Relaxed structures from a DFT study of these cases:
- tetrakis(dimethylamido)hafnium adsorbed on a full inhibitor layer of (dimethylamino)trimethylsilane (bound by SiMe3(NMe2) + H* → SiC3H9* + C2H7N; 3.3 per nm²) on Si0.5Ge0.5(100), with OH on each dimer's Si and H on its Ge, on alternate sides of the row
- the reaction O-[C3H9Si]* + Hf(NMe2)4 → O-Hf(NMe2)3* + [C3H9Si]NMe2 (Hf(NMe2)4 = tetrakis(dimethylamido)hafnium) at a full inhibitor layer of (dimethylamino)trimethylsilane (bound by SiMe3(NMe2) + H* → SiC3H9* + C2H7N; 3.3 per nm²) on Si0.5Ge0.5(100), with OH on each dimer's Si and H on its Ge, on alternate sides of the row
- tetrakis(dimethylamido)hafnium adsorbed on a full inhibitor layer of (dimethylamino)trimethylsilane (bound by SiMe3(NMe2) + H* → SiC3H9* + C2H7N; 3.3 per nm²), less one molecule per cell, on Si0.5Ge0.5(100), with OH on each dimer's Si and H on its Ge, on alternate sides of the row
- the reaction O-H* + Hf(NMe2)4 → O-Hf(NMe2)3* + HNMe2 (Hf(NMe2)4 = tetrakis(dimethylamido)hafnium) at a full inhibitor layer of (dimethylamino)trimethylsilane (bound by SiMe3(NMe2) + H* → SiC3H9* + C2H7N; 3.3 per nm²), less one molecule per cell, on Si0.5Ge0.5(100), with OH on each dimer's Si and H on its Ge, on alternate sides of the row
- the reaction O-[C3H9Si]* + Hf(NMe2)4 → O-Hf(NMe2)3* + [C3H9Si]NMe2 (Hf(NMe2)4 = tetrakis(dimethylamido)hafnium) at a full inhibitor layer of (dimethylamino)trimethylsilane (bound by SiMe3(NMe2) + H* → SiC3H9* + C2H7N; 3.3 per nm²), less one molecule per cell, on Si0.5Ge0.5(100), with OH on each dimer's Si and H on its Ge, on alternate sides of the row

They can include metastable forms and reference structures, such as a clean host or a free molecule. Learned potentials proposed many of the starting structures, and made any amorphous part.

A slab (C17Ge28H72HfN4O4Si31), relaxed in r2SCAN+rVV10 with the first 32 atoms held:
157
Lattice="11.0667 0 0 0 11.0667 0 0 0 32.5" pbc="T T F"
H 3.598 0.842 6.015
H 9.121 0.841 6.005
H 4.704 1.916 6.021
H 10.257 1.954 6.036
H 0.807 3.582 6.037
H 6.372 3.599 6.016
H 1.93 4.685 6.029
H 7.483 4.721 6.046
H 9.133 6.326 6.044
H 3.584 6.371 6
H 4.724 7.489 6.036
H 10.237 7.505 6.044
H 0.831 9.102 6.049
H 6.342 9.119 6.042
H 1.928 10.234 6.016
H 7.467 10.225 6.018
Ge 2.767 0 6.959
Ge 8.3 0 6.959
Si 0 2.767 6.959
Ge 5.533 2.767 6.959
Ge 2.767 5.533 6.959
Si 8.3 5.533 6.959
Si 0 8.3 6.959
Si 5.533 8.3 6.959
Si 1.383 1.383 8.343
Ge 6.917 1.383 8.343
Si 4.15 4.15 8.343
Ge 9.683 4.15 8.343
Si 1.383 6.917 8.343
Si 6.917 6.917 8.343
Ge 4.15 9.683 8.343
Ge 9.683 9.683 8.343
Si 2.721 2.813 9.667
Si 0.049 5.521 9.72
Ge 5.527 5.534 9.705
Ge 2.748 8.282 9.741
Si 8.266 8.308 9.684
Si 5.545 11.052 9.731
Ge 0.002 0.031 9.756
Ge 8.346 2.724 9.784
Ge 4.079 1.382 10.996
Si 6.93 4.156 11.018
Ge 9.681 6.944 11.01
Si 1.377 4.121 11.141
Si 1.384 9.689 11.071
Si 9.728 1.371 11.228
Ge 4.153 6.914 11.203
Ge 6.937 9.672 11.172
Ge 5.525 2.786 12.329
Si 8.261 5.554 12.298
Si 2.702 0.005 12.385
Ge 0.003 8.351 12.456
Si 0.067 2.717 12.569
Ge 2.731 5.499 12.621
Si 5.536 8.305 12.591
Ge 8.403 11.021 12.675
Ge 9.649 4.221 13.714
Si 6.968 6.842 13.796
Si 4.073 9.767 13.764
Si 1.416 1.26 13.945
Ge 6.831 1.42 13.853
Ge 4.244 4.096 13.933
Ge 1.3 6.961 13.999
Si 9.873 9.655 14.081
Si 5.005 0.436 15.027
Ge 7.802 3.325 14.992
Ge 8.79 7.743 15.05
Ge 3.28 2.202 15.113
Si 6.126 5.045 15.08
Si 10.481 5.947 15.107
Ge 2.319 8.887 15.138
Si 0.6 10.621 15.481
H 8.852 0.803 15.827
H 3.054 6.005 16.184
H 8.197 3.09 16.45
H 7.546 10.838 16.437
H 2.834 2.592 16.531
H 8.295 8.042 16.476
H 5.28 8.191 16.526
H 2.881 8.53 16.527
O 5.513 10.934 16.503
C 8.54 0.156 16.647
O 10.677 5.299 16.61
O 5.97 5.305 16.698
H 9.241 10.395 16.687
H 5.122 10.104 16.798
H 10.554 8.255 17.091
O 0.465 10.948 17.083
H 10.57 2.277 17.21
C 3.228 5.733 17.229
H 3.008 4.669 17.335
H 1.123 7.74 17.435
H 3.054 10.987 17.521
C 5.387 7.911 17.58
Si 4.971 6.099 17.741
H 4.085 1.33 17.766
H 2.513 6.286 17.836
C 0.107 7.745 17.831
H 6.618 2.492 17.948
H 6.425 8.096 17.865
C 10.012 2.359 18.145
H 9.552 3.347 18.137
Si 10.6 6.016 18.105
H 8.165 6.511 18.074
Si 8.622 1.08 18.238
H 4.738 8.542 18.192
C 3.47 0.589 18.281
H 9.068 9.197 18.262
C 8.844 5.976 18.74
H 0.123 8.369 18.724
C 7.019 1.882 18.761
H 1.14 4.258 18.795
H 8.451 4.962 18.85
H 2.766 9.21 18.798
H 4.157 0.004 18.917
H 6.268 1.125 18.996
H 10.733 2.445 18.97
N 2.427 1.219 19.051
H 3.454 3.049 19.116
Hf 0.603 0.315 19.192
H 7.596 9.467 19.211
C 8.691 9.554 19.213
C 0.632 5.084 19.294
H 5.27 4.416 19.528
C 5.291 5.506 19.475
N 9.113 10.94 19.48
H 7.14 2.53 19.633
H 1.4 5.724 19.732
H 8.8 6.45 19.726
H 2.207 7.827 19.73
C 2.998 2.316 19.799
H 6.261 5.844 19.845
C 2.376 8.913 19.771
H 9.077 8.901 19.999
H 0.048 4.672 20.116
N 1.155 9.62 20.08
H 4.519 5.885 20.151
H 2.24 2.826 20.39
H 3.801 1.977 20.476
H 3.158 9.091 20.528
C 8.578 0.216 20.813
H 9.891 2.891 20.774
H 7.523 10.989 20.881
H 8.642 1.28 21.006
N 0.298 1.382 20.986
H 0.164 8.009 21.026
C 0.519 9.033 21.236
C 10.602 2.493 21.501
H 10.733 9.628 21.562
H 9.132 10.768 21.599
H 1.93 0.235 21.709
H 0.194 3.324 21.804
C 1.222 0.989 22.048
H 1.214 8.961 22.086
H 1.802 1.851 22.409
H 10.031 2.216 22.404
H 0.679 0.586 22.918

A slab (C12Ge28H57HfN3O4Si30), relaxed in r2SCAN+rVV10 with the first 32 atoms held:
135
Lattice="11.0667 0 0 0 11.0667 0 0 0 32.5" pbc="T T F"
H 3.598 0.842 6.015
H 9.121 0.841 6.005
H 4.704 1.916 6.021
H 10.257 1.954 6.036
H 0.807 3.582 6.037
H 6.372 3.599 6.017
H 1.93 4.685 6.029
H 7.483 4.721 6.046
H 9.133 6.326 6.044
H 3.584 6.371 6
H 4.724 7.489 6.036
H 10.237 7.505 6.044
H 0.831 9.102 6.049
H 6.342 9.119 6.042
H 1.928 10.234 6.017
H 7.467 10.225 6.018
Ge 2.767 0 6.959
Ge 8.3 0 6.959
Si 0 2.767 6.959
Ge 5.533 2.767 6.959
Ge 2.767 5.533 6.959
Si 8.3 5.533 6.959
Si 0 8.3 6.959
Si 5.533 8.3 6.959
Si 1.383 1.383 8.343
Ge 6.917 1.383 8.343
Si 4.15 4.15 8.343
Ge 9.683 4.15 8.343
Si 1.383 6.917 8.343
Si 6.917 6.917 8.343
Ge 4.15 9.683 8.343
Ge 9.683 9.683 8.343
Si 2.722 2.812 9.67
Si 0.049 5.52 9.707
Ge 5.533 5.532 9.727
Ge 2.752 8.278 9.739
Si 8.259 8.302 9.683
Si 5.546 11.049 9.715
Ge 0.002 0.039 9.767
Ge 8.334 2.741 9.78
Ge 4.108 1.388 10.979
Ge 9.667 6.914 10.995
Si 1.377 4.139 11.132
Si 6.941 4.16 11.061
Si 1.397 9.688 11.07
Si 9.715 1.405 11.221
Ge 4.149 6.92 11.224
Ge 6.906 9.658 11.158
Ge 5.532 2.772 12.359
Si 8.288 5.546 12.359
Ge 11.056 8.32 12.404
Si 2.765 11.06 12.358
Si 0.044 2.779 12.559
Ge 2.723 5.5 12.638
Si 5.533 8.301 12.631
Ge 8.34 11.052 12.61
Si 1.445 1.306 13.807
Ge 9.663 4.248 13.846
Si 6.981 6.838 13.838
Si 4.084 9.77 13.834
Ge 6.811 1.39 13.904
Si 9.784 9.652 13.924
Ge 4.255 4.1 13.952
Ge 1.259 6.961 13.998
Si 4.958 0.47 15.127
Ge 3.248 2.208 15.101
Ge 7.821 3.25 15.074
Si 6.155 5.021 15.129
Ge 8.77 7.831 15.089
Ge 2.241 8.907 15.095
Si 0.515 10.638 15.12
Si 10.459 6.054 15.232
H 3.159 6.018 15.988
H 2.804 2.551 16.528
H 8.213 2.864 16.502
H 5.26 8.289 16.488
H 8.293 8.274 16.479
H 2.624 8.644 16.561
O 5.234 0.118 16.727
O 5.961 5.364 16.725
O 0.25 11.054 16.679
O 10.7 5.609 16.788
H 5.502 10.281 16.93
C 3.197 5.837 17.067
H 8.434 0.105 17.202
H 2.919 4.793 17.23
H 2.432 6.466 17.517
C 5.322 8.005 17.545
Si 4.907 6.187 17.694
H 6.338 8.201 17.897
H 4.623 8.624 18.112
C 8.08 0.242 18.228
H 2.849 1.119 18.301
H 7.488 1.166 18.255
H 8.246 4.053 18.284
H 8.23 6.969 18.29
H 9.729 3.09 18.444
Si 10.235 5.538 18.376
H 7.402 10.476 18.465
Hf 0.056 0.12 18.636
H 9.665 7.963 18.616
C 9.233 4.015 18.749
H 2.602 9.816 18.657
C 9.18 7.007 18.826
H 2.923 2.709 19.05
H 1.346 4.651 19.112
N 9.192 0.285 19.16
C 2.592 1.671 19.211
H 1.297 6.408 19.317
C 0.715 5.491 19.407
C 5.173 5.584 19.432
H 2.383 8.216 19.354
N 1.172 1.599 19.497
H 4.999 4.507 19.497
C 2.169 9.284 19.513
N 0.749 9.544 19.625
H 9.084 3.967 19.833
H 6.197 5.779 19.762
H 8.959 6.971 19.897
H 3.2 1.258 20.031
H 4.493 6.076 20.133
H 2.723 9.597 20.412
C 8.748 0.472 20.525
H 0.454 5.364 20.461
H 8.223 1.431 20.649
C 0.871 2.226 20.769
H 1.322 3.222 20.839
H 0.312 7.831 20.791
C 0.181 8.921 20.801
H 8.056 10.741 20.832
H 10.86 2.352 20.9
H 10.177 9.118 20.862
H 9.592 0.46 21.22
H 1.257 1.642 21.621
H 0.654 9.292 21.725
